Computed values

r²SCAN predicts that HfOsGe in P6̄2m (remark: metallic, and in good metals electrons carry most of the heat) has a B/G ratio of 2.04, a longitudinal sound velocity vL of 4.96 km s⁻¹, a transverse sound velocity of 2.70 km s⁻¹, an average sound velocity of 3.02 km s⁻¹, a ΘD of 354 K and a minimum lattice thermal conductivity of 0.90 W m-1 K-1.